Simulation summary

When a complex of the hydrogen interstitial and the silicon vacancy in alpha-quartz silicon dioxide (P3$_2$21) (μ$_{tot}$(q = -1) = 0 μB, μ$_{tot}$(q = -2) = 1 μB) is calculated with r2SCAN meta-GGA (remark: one charge is never the lowest (negative U)), the generalised configuration coordinate offset ΔQ between the -1 and -2 charge states is 6.86 amu^½ Å and the maximum atomic displacement between charge states -1 and -2 is 1.09 angstrom.

We ran r2SCAN meta-GGA on tin replacing magnesium in periclase (magnesia) (μ$_{tot}$(q = +1) = 1 μB, μ$_{tot}$(q = 0) = 0 μB) (remark: one charge is never the lowest (negative U)) and found that its generalised configuration coordinate offset ΔQ between the +1 and 0 charge states is 1.22 amu^½ Å and its maximum atomic displacement between charge states +1 and 0 is 0.11 angstrom.

When iron replacing titanium in rutile titania (μ$_{tot}$(q = 0) = 4 μB, μ$_{tot}$(q = -1) = 5 μB) is calculated with HISS (remark: depends on the cell's size), the generalised configuration coordinate offset ΔQ between the 0 and -1 charge states is 2.41 amu^½ Å and the maximum atomic displacement between charge states 0 and -1 is 0.14 angstrom.

We ran r2SCAN meta-GGA on zinc replacing yttrium in cubic yttrium(III) oxide (6-fold O-coordinated Y site, mean distance 2.28 Å, total magnetic moment 1 μB for q = 0 and 0 μB for q = -1) (remark: the same atoms are lower as another defect) and found that its generalised configuration coordinate offset ΔQ between the 0 and -1 charge states is 1.98 amu^½ Å and its maximum atomic displacement between charge states 0 and -1 is 0.11 angstrom.

We ran r2SCAN meta-GGA on a complex of the arsenic vacancy and a gallium-on-arsenic antisite defect in cubic gallium(III) arsenide (spin state with total moment 1 μB for defect charge -2 and 0 μB for defect charge -3, metastable form of the defect at charge -2) (remark: one charge is never the lowest (negative U); the same atoms are lower as another defect) and found that its generalised configuration coordinate offset ΔQ between the -2 and -3 charge states is 2.55 amu^½ Å and its maximum atomic displacement between charge states -2 and -3 is 0.14 angstrom.

When N on O's site near the interface of amorphous Al2O3 on amorphous InGaZnO4 (5.2 Å into the amorphous Al2O3 from interface 2, at a site bonded to 3 Al) is calculated with HSE06 hybrid DFT (remark: one site in one model; a metastable level; includes a wider rearrangement of the stack; not converged with the cell's size; this method missed its lab check; includes rebonding), the mass-weighted structural difference between the equilibrium geometries in charge states +1 and 0 is 19.6 amu^½ Å.

We ran DD-r2SCAN on Co on Zn's site in zinc-blende ZnS (F-43m) (net spin 3 μB at charge 0 and 2 μB at charge -1) and found that its generalised configuration coordinate offset ΔQ between the 0 and -1 charge states is 2.05 amu^½ Å and its maximum atomic displacement between charge states 0 and -1 is 0.15 angstrom.

When a complex of a silicon-on-carbon antisite defect and magnesium replacing silicon in 4H-carborundum (on the quasi-cubic site of C and the quasi-cubic site of Si, net spin 1 μB at charge -1 and 0 μB at charge -2) is calculated with HSE06 hybrid DFT (remark: the pair isn't bound at some charges), the generalised configuration coordinate offset ΔQ between the -1 and -2 charge states is 0.80 amu^½ Å and the maximum atomic displacement between charge states -1 and -2 is 0.06 angstrom.

When substitutional chlorine in diamond (carbon) (μ$_{tot}$(q = +2) = 1 μB, μ$_{tot}$(q = +1) = 2 μB) is calculated with HISS (remark: the spin is unsure), the generalised configuration coordinate offset ΔQ between the +2 and +1 charge states is 1.11 amu^½ Å and the maximum atomic displacement between charge states +2 and +1 is 0.18 angstrom.

We ran HSE06 hybrid DFT on a complex of the oxygen vacancy and aluminum replacing hafnium in monoclinic hafnium dioxide (3-fold Hf-coordinated O site, mean distance 2.08 Å, total magnetic moment 1 μB for q = 0 and 0 μB for q = -1, metastable configuration for q = -1) and found that its generalised configuration coordinate offset ΔQ between the 0 and -1 charge states is 3.22 amu^½ Å and its maximum atomic displacement between charge states 0 and -1 is 0.21 angstrom.

When a complex of substitutional zinc and substitutional tin in diamond cubic elemental silicon (Fd$\bar{3}$m) (μ$_{tot}$(q = 0) = 0 μB, μ$_{tot}$(q = -1) = 1 μB) is calculated with r2SCAN meta-GGA, the generalised configuration coordinate offset ΔQ between the 0 and -1 charge states is 1.03 amu^½ Å and the maximum atomic displacement between charge states 0 and -1 is 0.05 angstrom.

We ran HSE06 hybrid DFT on interstitial O near the interface of SiO2 on 4H-SiC(11-20) (1.0 Å into the amorphous SiO2 from interface 2, bonded to 2 Si at charge +2, bonded to 2 Si at charge -2) (remark: one site in one model; its rebonding leaves an atom further out short of a bond; this method missed its lab check; includes rebonding) and found that its mass-weighted structural difference between the equilibrium geometries in charge states 0 and -2 is 14.2 amu^½ Å.

When copper replacing zinc in zincite (zinc(II) oxide) (μ$_{tot}$(q = +1) = 2 μB, μ$_{tot}$(q = 0) = 1 μB) is calculated with HISS, the generalised configuration coordinate offset ΔQ between the +1 and 0 charge states is 1.64 amu^½ Å and the maximum atomic displacement between charge states +1 and 0 is 0.14 angstrom.

When interstitial O near the orthorhombic Hf$_{0.5}$Zr$_{0.5}$O$_2$(100)/amorphous SiO$_2$ interface (0.1 Å into the orthorhombic Hf0.5Zr0.5O2 from interface 1, bonded to 2 Hf + 1 Zr at charge +1, bonded to 1 Hf + 1 Si + 1 Zr at charge -2) is calculated with HSE06 hybrid DFT (remark: one site in one model; a metastable level; the defect moves or rebonds away from this site; this method missed its lab check; includes rebonding), the mass-weighted structural difference between the equilibrium geometries in charge states 0 and -1 is 11.2 amu^½ Å.

When chlorine replacing oxygen in α-aluminium oxide (R$\bar{3}$c) (μ$_{tot}$(q = 0) = 1 μB, μ$_{tot}$(q = -1) = 0 μB) is calculated with DD-r2SCAN (remark: one charge is never the lowest (negative U)), the generalised configuration coordinate offset ΔQ between the 0 and -1 charge states is 2.06 amu^½ Å and the maximum atomic displacement between charge states 0 and -1 is 0.22 angstrom.

When Si-on-Hf substitutional defect near the amorphous HfO$_2$/amorphous In$_3$GaZn$_2$O$_8$ heterointerface (distance to interface 1 = 2.5 Å, in a-HfO$_2$, O coordination number 8) is calculated with HSE06 hybrid DFT (remark: one site in one model; a metastable level; involves a charge at which the stack's own anions bond to each other; this method missed its lab check; includes rebonding), the mass-weighted structural difference between the equilibrium geometries in charge states +2 and +1 is 14.3 amu^½ Å.

When rhodium replacing gallium in β-gallia (C2/m) (6-fold O-coordinated Ga site, mean distance 2.00 Å, total magnetic moment 1 μB for q = +1 and 0 μB for q = 0) is calculated with r2SCAN meta-GGA, the generalised configuration coordinate offset ΔQ between the +1 and 0 charge states is 1.14 amu^½ Å and the maximum atomic displacement between charge states +1 and 0 is 0.07 angstrom.

We ran DD-r2SCAN on an oxygen–indium divacancy in bixbyite indium sesquioxide (6-fold O-coordinated In site, mean distance 2.19 Å, total magnetic moment 1 μB for q = +2 and 0 μB for q = +1) (remark: one charge is never the lowest (negative U)) and found that its generalised configuration coordinate offset ΔQ between the +2 and +1 charge states is 3.39 amu^½ Å and its maximum atomic displacement between charge states +2 and +1 is 0.13 angstrom.

We ran HSE06 hybrid DFT on As on N's site next to B on Ga's site in wurtzite GaN (P63mc) (net spin 0 μB at charge +2 and 1 μB at charge +1) and found that its generalised configuration coordinate offset ΔQ between the +2 and +1 charge states is 4.77 amu^½ Å and its maximum atomic displacement between charge states +2 and +1 is 0.60 angstrom.

When a complex of substitutional indium and substitutional indium in germanium-I (μ$_{tot}$(q = 0) = 0 μB, μ$_{tot}$(q = -1) = 1 μB) is calculated with HSE06 hybrid DFT (remark: the pair isn't bound at some charges), the generalised configuration coordinate offset ΔQ between the 0 and -1 charge states is 2.32 amu^½ Å and the maximum atomic displacement between charge states 0 and -1 is 0.11 angstrom.

When manganese replacing silicon in sinoite (disilicon dinitride oxide) (μ$_{tot}$(q = +1) = 2 μB, μ$_{tot}$(q = 0) = 3 μB) is calculated with HSE06 hybrid DFT, the generalised configuration coordinate offset ΔQ between the +1 and 0 charge states is 1.74 amu^½ Å and the maximum atomic displacement between charge states +1 and 0 is 0.28 angstrom.

We ran HISS on ruthenium replacing cadmium in zinc-blende cadmium(II) telluride (F$\bar{4}$3m) (spin state with total moment 1 μB for defect charge +1 and 2 μB for defect charge 0, metastable form of the defect at charge 0) (remark: a lower electronic state was found) and found that its generalised configuration coordinate offset ΔQ between the +1 and 0 charge states is 6.20 amu^½ Å and its maximum atomic displacement between charge states +1 and 0 is 0.24 angstrom.

We ran HSE06 hybrid DFT on O on N's site next to a vacancy of N in β-Si3N4 (P63/m) (on the N site with 3 Si neighbours at a mean 1.73 Å and the N site with 3 Si neighbours at a mean 1.74 Å, net spin 0 μB at charge +2 and 1 μB at charge +1, in a metastable form at charge +1) (remark: one charge is never the lowest (negative U); the pair isn't bound at some charges) and found that its generalised configuration coordinate offset ΔQ between the +2 and +1 charge states is 1.87 amu^½ Å and its maximum atomic displacement between charge states +2 and +1 is 0.17 angstrom.

We ran r2SCAN meta-GGA on Al on Sc's site in cubic Sc2O3 (Ia-3) (on the Sc site with 6 O neighbours at a mean 2.12 Å, net spin 0 μB at charge 0 and 1 μB at charge -1) (remark: one charge would lose its carrier to a band) and found that its generalised configuration coordinate offset ΔQ between the 0 and -1 charge states is 1.88 amu^½ Å and its maximum atomic displacement between charge states 0 and -1 is 0.12 angstrom.

We ran HSE06 hybrid DFT on N-on-O substitutional defect near the amorphous Al$_2$O$_3$/amorphous InGaZn$_4$O$_7$ heterointerface (0.3 Å from interface 1 in a-Al$_2$O$_3$, coordinated by 1 Al, 1 Ga and 2 Zn) (remark: one site in one model; not converged with the cell's size; this method missed its lab check; includes rebonding) and found that its mass-weighted structural difference between the equilibrium geometries in charge states +1 and -1 is 13.5 amu^½ Å.

When technetium replacing aluminum in wurtzite aluminium nitride (μ$_{tot}$(q = +1) = 1 μB, μ$_{tot}$(q = 0) = 0 μB) is calculated with HSE06 hybrid DFT, the generalised configuration coordinate offset ΔQ between the +1 and 0 charge states is 1.38 amu^½ Å and the maximum atomic displacement between charge states +1 and 0 is 0.11 angstrom.

We ran HSE06 hybrid DFT on interstitial H near the HfO$_2$/Ge(001) interface (1.4 Å into the amorphous HfO2 from interface 2, the lower (001) face of Ge against HfO2, bonded to 1 O at charge +1, bonded to 2 Hf at charge -1) (remark: one site in one model; one charge is only metastable; includes a wider rearrangement of the stack; its depth differs with its charge; this method missed its lab check; includes rebonding) and found that its mass-weighted structural difference between the equilibrium geometries in charge states +1 and -1 is 15.4 amu^½ Å.

We ran HSE06 hybrid DFT on an Al vacancy near the interface of pseudomorphic Al0.5Ga0.5N on GaN(0001) (3.5 Å into the Al0.5Ga0.5N from interface 2, the N face, (000-1), of GaN against Al0.5Ga0.5N, at a site bonded to 4 N) (remark: one site in one model; the defect moves or rebonds away from this site; not converged with the cell's size; this method missed its lab check; includes rebonding) and found that its mass-weighted structural difference between the equilibrium geometries in charge states +3 and 0 is 11.4 amu^½ Å.

When N-on-O substitutional defect near the amorphous HfO$_2$/amorphous InGaZn$_4$O$_7$ heterointerface (6.5 Å from interface 2 in a-InGaZn$_4$O$_7$, coordinated by 1 Ga, 1 In and 2 Zn) is calculated with HSE06 hybrid DFT (remark: one site in one model; the glass itself may hold the carrier; includes a wider rearrangement of the stack; not converged with the cell's size; an unsure charge correction; this method missed its lab check; includes rebonding), the mass-weighted structural difference between the equilibrium geometries in charge states +5 and -1 is 47.6 amu^½ Å.

We ran HSE06 hybrid DFT on interstitial O near the interface of amorphous Al2O3 on amorphous In3GaZn2O8 (3.4 Å into the amorphous In3GaZn2O8 from interface 2, bonded to 1 In + 1 O + 1 Zn at charge 0, bonded to 1 In + 2 Zn at charge -2) (remark: one site in one model; the glass itself may hold the carrier; the defect moves or rebonds away from this site; not converged with the cell's size; its depth differs with its charge; this method missed its lab check; includes rebonding) and found that its mass-weighted structural difference between the equilibrium geometries in charge states 0 and -2 is 13.9 amu^½ Å.

We ran r2SCAN meta-GGA on nickel replacing zirconium in monoclinic zirconium oxide (P2$_1$/c) (spin state with total moment 2 μB for defect charge +2 and 1 μB for defect charge +1, metastable form of the defect at charge +1) (remark: the same atoms are lower as another defect; one charge would lose its carrier to a band) and found that its generalised configuration coordinate offset ΔQ between the +2 and +1 charge states is 1.96 amu^½ Å and its maximum atomic displacement between charge states +2 and +1 is 0.14 angstrom.

When silver replacing gallium in CuAu-I ordered InGaAs$_2$ (P$\bar{4}$m2) (μ$_{tot}$(q = -1) = 1 μB, μ$_{tot}$(q = -2) = 0 μB) is calculated with HISS, the generalised configuration coordinate offset ΔQ between the -1 and -2 charge states is 2.21 amu^½ Å and the maximum atomic displacement between charge states -1 and -2 is 0.08 angstrom.